First-principles data

formula & space group & case & lab value & method & computed band gap [eV] \\
\hline
C4H10N2O4 & Pccn, No. 56 & (010)-plane biaxial strain: +2%, cell clamped out of plane & - & HISS & 7.92 \\
Ta-Rh compound Ta5Rh & Cmmm, No. 65 & +1% strain applied along the [100] axis & - & hybrid DFT (HSE06) & 0.00 \\
Zr6CrAs2 (zirconium chromium arsenide) & P-62m, No. 189 & - & - & hybrid DFT (HSE06) & 0.00 \\
Ba6TiO8 (barium titanium oxide) & Fm-3m, No. 225 & - & - & GW (G₀W₀@HSE06) & 3.53 \\
CNS2Y4 & P2/m, No. 10 & - & - & DFT (PBEsol) & 0.00 \\
Ga3Al2As5 (gallium aluminum arsenide) & I-4m2, No. 119 & -1.5% strain applied along the [100] axis & Al0.40Ga0.60As (alloy, F-43m): band gap = 1.92 eV (film, 296 K, band-edge photoluminescence peak energy, composition by AES) & TPSS & 0.99 \\
HfZr4N5 & I4/mmm & +2.25% biaxial strain in the (110) plane, other dimensions held & - & LDA (VWN) & 0.00 \\
Y2SnTe4 (yttrium tin telluride) & P1, No. 1 & P1-ordered & - & DFT (r2SCAN) & 0.80 \\